Calculated properties

compound	symmetry	theory	remark	energy of formation [eV per atom]	experiment
HgSnN2	P-6m2	vdW-DF	-	0.89	-
Ce2BiO2	I4/mmm	SevenNet-0 (machine-learned potential)	-	-2.63	-
Y4P2O3	P-6m2	PBE	-	-2.44	-
B2 TaRu	Pm-3m	rSCAN	-	-0.30	-
Ti3SiO8	Cmmm	revPBE	doubtful: it includes the strain energy of another functional's geometry	-2.87	-
RuCu2Al6	P-3m1	r2SCAN	doubtful: it includes the strain energy of another functional's geometry	-0.26	-
Pb4Si3C	P3m1	r2SCAN	doubtful: it includes the strain energy of another functional's geometry	0.76	-
rock-salt TiC	Fm-3m	revPBE	-	-0.90	formation enthalpy = -0.95401 eV/atom (NaCl type, 298 K)
Cd2MgMoO6	I4/m	LDA	doubtful: it includes the strain energy of another functional's geometry	-1.95	-
V2TlO5	Pmn21	PBE+U	-	-2.18	-
ordered SbTe0.5Se0.5	P3m1	r2SCAN	doubtful: it includes the strain energy of another functional's geometry	-0.15	-
β-GaSe	P63/mmc	rVV10	doubtful: it includes the strain energy of another functional's geometry	-0.54	GaSe (phase not stated): formation enthalpy = -38 kcal/mol (298 K)
LiAsBr4	C2/m	PBE+D3	doubtful: it includes the strain energy of another functional's geometry	-1.01	-
wurtzite InP	-	PET-OMAD-S (machine-learned potential)	-	-0.20	InP (F-43m): formation enthalpy = -22 kcal/mol
Ta4Cr2N3	C2/m	LDA	doubtful: it includes the strain energy of another functional's geometry	-0.96	-
Zr3Co2Si7	Cmmm	PBE	-	-0.64	-
alpha-cristobalite SiO2	P41212	r2SCAN	-	-3.05	formation enthalpy = -909.5 kJ/mol (α-cristobalite, 298 K)
Cd2ZnF6	Immm	rev-vdW-DF2	doubtful: it includes the strain energy of another functional's geometry	-2.21	-
HgMgS2	P3m1	PBEsol	-	-0.79	-
ordered W0.5Mo0.5Si2	P2	PBEsol	-	-0.48	-
HfTi2NbSi4	Pmmm	r2SCAN	-	-0.45	-
PtPd3Ge4	Pm	RPBE	doubtful: it includes the strain energy of another functional's geometry	-0.40	-
Ge7Si5	Cm	PET-OMat-S (machine-learned potential)	-	0.02	-
InScO3	P63/mmc	PBE	doubtful: it includes the strain energy of another functional's geometry	-2.48	-